B3LYP-D4/C-PCM with 12 explicit outer waters predicts that aqueous [Pd(OH)6]²⁻ (octahedral, singlet) has a mean bond length ⟨Pd–OH⟩ of 2.011 angstrom, a mean H-bond count with outer waters (solute as donor) of 5.7 and an average number of hydrogen bonds accepted from outer-sphere water molecules of 11.3.
LAK + Boltzmann transport with a constant mean free path gives theta-TaN in P-6m2 (r2SCAN-optimized geometry) (remark: not checked against measurements; its Fermi surface is small, so slight doping could change this greatly) a transverse orbital magnetoresistance Δρ/ρ at Bλ = 100 T nm (averaged over three axes) of 1.9 %, a transverse orbital magnetoresistance Δρ/ρ at Bλ = 1000 T nm (averaged over three axes) of 150 %, a relative resistivity change from orbital motion in a longitudinal magnetic field, averaged over three axes at Bℓ = 100 T nm of 0.035 % and a relative resistivity change from orbital motion in a longitudinal magnetic field, averaged over three axes at Bℓ = 1000 T nm of 0.70 %.
PBEsol ΔSCF on r2SCAN+rVV10 geometries gives Cl-terminated Ge(100)-(2×1) (one Cl per dimer atom) (remark: a 3p hole stands in for the 3d one) a Ge 3d5/2 binding energy (interior line, about 6 Å deep, referenced to the vacuum level, calibrated to one measured line) of 35.20 eV.
r²SCAN predicts that a Ga atom (bonded to 4 O; 3.92 Å from the defect) at interstitial H (charge -1; as a hydroxyl; nearest metals Ga at 2.4 Å, Zn at 2.4 Å, Ga at 2.7 Å, Ga at 2.9 Å and Ga at 2.9 Å) in amorphous GaZnO_x (Ga/Zn = 2/1) (remark: such values missed their lab check; a learned potential made the glass; metals trap two of the electrons, and in HSE06 such forms are almost never as stable as charge +1; includes a lasting rearrangement of the glass) has a nuclear quadrupole coupling constant C_Q of ⁷¹Ga of -10.6 MHz and a quadrupolar asymmetry parameter ηQ of 0.55.
r2SCAN ΔSCF on HSE06 geometries gives the mean line of the regular Si atoms inside the amorphous Si4O5N2 in a stack of Si₄O₅N₂ film on the Si(001) substrate (remark: one small model of the interface; the frozen core made Si's shifts 12% too large in test molecules; includes this model's interface dipole) a Si 2p core-level shift with respect to the mean binding energy in the silicon interior of 3.76 eV.
HSE06 on r2SCAN geometries predicts that a Ga atom (neighbours O at 1.82, 1.85, 1.86 and 1.89 Å; nearest metal Ga at 3.14 Å; 4.35 Å from the defect) at an O vacancy (charge +1; the missing O was bonded to 1 In and 2 Ga; nearest metals In at 1.2 Å, Ga at 2.6 Å, Ga at 3.1 Å, Ga at 3.3 Å and Zn at 3.4 Å) in a-InGaZnO (In:Ga:Zn = 1:4:1) (remark: a learned potential made the glass; this form is never the stable one in HSE06) has a s-channel spin population in the atom's projector augmented-wave sphere of 0.002 electrons, a p component of the local spin magnetization in the PAW sphere of 0.003 electrons and a nd↑ − nd↓ in the atom's PAW sphere of 0.002 electrons.
ωB97M-V/C-PCM//B3LYP-D4 predicts that the rupture of the Si–N linkage upon OH⁻ attack on Si(NH₂)₂F–NH₂ (a molecular model of silicon nitride) in aqueous media (microsolvated by 3 extra waters, 1 mol/L etchant, associative route) (remark: this method missed its lab check) has a G_rel of the reactant complex (RC) at 25 °C, with the infinitely separated reactants set to zero of 34.2 kJ mol⁻¹, a Gibbs free energy of the first transition state (Si-O bond formation and H transfer) relative to the separated reactants at 25 °C of 69.7 kJ mol⁻¹, a G_rel of the 1st intermediate (adduct, T = 25 °C, referenced to separated reactants) of 0.8 kJ mol⁻¹, a G(TS2) − G(separated reactants) for H transfer at 25 °C of 18.2 kJ mol⁻¹, a G(INT2, adduct) − G(separated reactants) at 25 °C of 0.0 kJ mol⁻¹ and a relative free energy ΔG of the adduct INT3 at 25 °C with the separated reactants as reference of -0.7 kJ mol⁻¹.
rev-vdW-DF2//r2SCAN+rVV10 gives the reaction Ru(tmm)(CO)3 → Ru(tmm)(CO)2* + CO (Ru(tmm)(CO)3 = tricarbonyl(trimethylenemethane)ruthenium) at a full inhibitor layer of butylphosphonic acid (bound by BuPO3H2 + OH* → PC4H10O3* + H2O; 5.4 per nm²) on amorphous Al₂O₃ surface bearing 7.2 OH groups per nm² (1.11 nm² of surface per supercell) (remark: not checked against measurements; a structure isn't fully relaxed; a surface atom is drawn up, over an unknown barrier; from a constrained structure, not a true saddle; one patch of a glass that a learned potential made; the reference layer relaxed to a lower form; the slab has a lower form) an apparent barrier (transition state vs. separated reactants) of 15.30 eV, an Ea from the adsorbed state of 15.80 eV and an inhibitor-induced shift in transition-state energy (inhibited minus uninhibited surface, each at its best site) of 14.43 eV.
r2SCAN+rVV10 gives the reaction Si-H + NH3 → Si-NH2 + H2 of one molecule with one Si-H bond in Si₄₀C₄₄H₆₀ model of a-SiC:H at 42 at% H (at one 1.5 Å bond picked for a low product, with the attacked Si bonded to 1 H and 3 C, and the leaving H to 1 Si, in the product) (remark: the glass is a bond-switching model) a net charge on the attacked Si by Bader partitioning of 2.85 e and a Bader charge of the nitrogen from the molecule of -1.63 e.
rev-vdW-DF2 gives the HCl* + O* -> OH* + Cl* step on the Mo(321) slab (remark: not checked against measurements) a ΔrE for separately adsorbed species of -1.99 eV.
CCSD(T)//ωB97X-D3(BJ) gives gaseous Ni(NH2)2 (name: diamidonickel) (remark: not checked against measurements; a structure keeps a stray imaginary mode) an adiabatic electron affinity of 1.45 eV and an anion vertical electron detachment energy (VEDE) of 1.46 eV.
optB88-vdW//rev-vdW-DF2 gives the reaction Ru(EtCp)(dmpd)* → Ru(dmpd)* + (EtCp)* on Ru(0001) precovered with 0.6 (EtCp) per nm² (1.59 nm² cell, dmpd: 2,4-dimethylpentadienyl) (remark: the same calculation in rev-vdW-DF2 missed its lab check on clean surfaces' barriers; DFT didn't follow the whole path; the saddle is mainly another motion than the bond's breaking; the clean surface's value is doubtful) an ETS(covered) − ETS(clean), both relative to the gas phase of 0.33 eV.
r2SCAN-D4//ωB97X-D3(BJ) gives gaseous Ir(O)H⁺ (quartet, cation of: hydridooxoiridium) (remark: the doublet is spin-contaminated, so the true gap may differ much) a doublet-state electronic energy with respect to the quartet state of 0.27 eV.
r2SCAN with HSE06 band edges predicts that Ta incorporated on the Ti sublattice (Ta_{Ti}) in rhombohedral Pb₂ZrTiO₆ in R3m (best-case growth conditions for incorporation, μ_Ta = -5.25 eV and μ_Ti = -5.26 eV with the elemental standard states as zero) (remark: not checked against measurements) has a formation energy in the +1 charge state with the Fermi level at the valence band maximum of -2.31 eV and a ΔHf (EF = E_VBM + Eg/2) of -0.37 eV.
PBE0-D3(BJ)//ωB97X-D3(BJ) gives the gas-phase dissociative electron attachment e⁻ + SeMeCl → SeCl + CH3⁻ (remark: not checked against measurements) a reaction threshold energy from thermochemistry at 0 K of 2.65 eV.
HSE06 (partly with r2SCAN force constants) + T-matrix and Boltzmann transport gives Nb on Si's site in 3C-SiC in F-43m (charge +1, no free-carrier scattering, 1e20 defects/cm³, 300 K, relaxation-time approximation) (remark: the same calculation in r2SCAN missed its lab check on dopants that give free carriers; the defect's scattering is probably a little low; may not be converged in the phonon mesh; from a small supercell, whose images affect the defect strongly) a phonon frequency f_50 at 50% of the accumulated κph of 2.2 THz and a Λph at 50% cumulative κph of 1700 nm.